- Ta3Nb4 (space group I4/mmm), Mo substituting for Ta (site 1 of 2), 1 in 15: r2SCAN meta-GGA lattice constant a 3.300 Å, lattice constant c 23.08 Å, mean distance from the doped site to its 8 nearest neighbours 2.804 Å, change in volume per atom -0.443 %
- NbW₄Mo₅ (space group P4/mmm): r2SCAN meta-GGA density of states within about 0.2 eV of the Fermi level 0.542 states/eV per atom
- (110)-oriented Sc₃Te₂Se₂ surface (space group C2/m), 11.1 Å thin film: r²SCAN+rVV10 surface energy 0.8 J/m2
- YbIr, (110)-cut slab, thickness of about 12 Å, with substitution of the outermost Ir by Ag: r2SCAN meta-GGA density of states within about 0.2 eV of the Fermi level 5.856 states/eV per atom
- V₂MoCr (space group Fm3̄m): DFT (PBEsol) volume 13 Å³/atom
- PtSe (space group P42/m): SCAN computed smallest direct gap 0.328 eV
- CaLaBi₆ (space group P4/mmm), In_{Bi} (next to 8 Bi and 4 Ca), 1-in-24 replacement: HSE06 hybrid DFT (remark: doubtful: it includes the strain energy of another functional's geometry) substitution energy 0.0 eV
- K₂Pb₂O₃ (space group I2₁3), neutral Oᵢ, 28-site supercell, all Δμ = 0 relative to the elemental phases: r²SCAN+rVV10 defect formation energy -0.2 eV
- (110)-oriented K₃NbSe₂Te₂ surface (space group Fmm2), 16.2 Å thin film: HISS computed smallest direct gap 2.369 eV
- Ti₆N₂O (space group P3̄1m): r2SCAN meta-GGA lattice constant a 5.167 Å, lattice constant c 4.768 Å, density 4.989 g/cm³, mean distance to the nearest neighbour 2.097 Å, shortest distance between two atoms 2.094 Å
- Mg₃In₂Ga, (010)-cut slab, thickness ≈ 14 Å, indexed as {110} in the underlying tetragonal cell, Pb substituted for the outermost Ga: r2SCAN meta-GGA (remark: doubtful) density of states within about 0.2 eV of the Fermi level 0.435 states/eV per atom
- Y₂Pd₂Cu₃ (space group C2/m): SG4 (remark: doubtful: it includes the strain energy of another functional's geometry) energy of formation -0.5 eV/atom
- SrZn3 (space group C2/m), Li substituting for Zn (site 3 of 3), 1 in 27: PET-MAD-S 1.6 (machine-learned potential) substitution energy 0.1 eV
- rock-salt HfC (space group Fm-3m): HSE06 hybrid DFT density of states within about 0.4 eV of the Fermi level 0.099 states/eV per atom
- (100)-oriented YSc₂N₃ surface (space group P2₁/m), 16.9 Å thin film: HISS computed smallest direct gap 1.205 eV
- Rb₂TeCl₄I₂ (space group I4/m): DFT (PBEsol) computed band gap 1.9 eV
- SrSnO₃ (space group Imma), Hf_{Sr}, 1-in-8 replacement: r2SCAN meta-GGA lattice constant a 5.789 Å, lattice constant b 8.128 Å, lattice constant c 5.760 Å, mean distance from the doped site to its 5 nearest neighbours 2.110 Å, change in volume per atom 2.167 %
- ZrTiSi (space group P31m), Ga_{Si} (next to 6 Ti and 3 Zr), 1-in-9 replacement: DFT-LDA density of states within about 0.4 eV of the Fermi level 0.898 states/eV per atom
- Sr₂BiSbV₂O₁₀ (space group P1): PET-OMat-S+D3(BJ) (machine-learned potential) volume 16 Å³/atom
- HfTiN (space group P3m1): SG4 density of states within about 0.4 eV of the Fermi level 0.777 states/eV per atom
- PtIn₆ (space group P4/mmm), neutral V_{In} (site 1 of 3), periodic cell with 28 atoms: HSE03 density of states within about 0.4 eV of the Fermi level 0.423 states/eV per atom
- MgCd₂Zn₄Te₇ (space group R3m), neutral Mgᵢ, periodic cell with 42 atoms: HSE06 hybrid DFT computed widest gap near the Fermi level 0.939 eV, computed gap between filled and empty levels 0.826 eV
- (001)-oriented BaTiO₃ surface (space group C2/c), 11.9 Å thin film: PBEsol+U (remark: doubtful: it includes the strain energy of another functional's geometry) surface energy 0.6 J/m2
- PdBiTe (space group P2₁3): DFT (PBEsol) volume 24 Å³/atom
- ordered Ge₀.₃₁₂₅Si₀.₆₈₇₅ (space group Cm), neutral V_{Ge} (site 2 of 5), periodic cell with 32 atoms: r2SCAN meta-GGA mean outward shift of the defect site's first shell of neighbours -0.078 Å, largest shift of a host atom 0.292 Å
- Hf2GeSb (space group P63/mmc), neutral Ge vacancy, 32-atom cell, from the pure elements: r²SCAN+SOC (remark: doubtful: it includes the strain energy of another functional's geometry) defect formation energy 3.7 eV
- V4SbSe8 (space group F-43m), (001) surface, 5.1 Å film: HISS computed band gap 0.0 eV
- HfSeTe (space group P2/m): MS1 density of states within about 0.4 eV of the Fermi level 0.155 states/eV per atom
- BaCu2In (space group R-3m), neutral Ba vacancy, 32-atom cell, from the pure elements: HSE06 hybrid DFT (remark: doubtful: it includes the strain energy of another functional's geometry) defect formation energy 2.4 eV
- Ba₂Cu₄GeSb₃ (space group C222), Bi_{Sb} (4-fold site), 1-in-9 replacement: r²SCAN+SOC (remark: doubtful: it includes the strain energy of another functional's geometry) substitution energy 0.5 eV
- PtNb₂Se₆ (space group C2/m), neutral Oᵢ, periodic cell with 27 atoms: rMS-RPBEl density of states within about 0.4 eV of the Fermi level 0.217 states/eV per atom
- BaIrRhP₂ (space group I4̄m2): HSE06 hybrid DFT density of states within about 0.2 eV of the Fermi level 0.405 states/eV per atom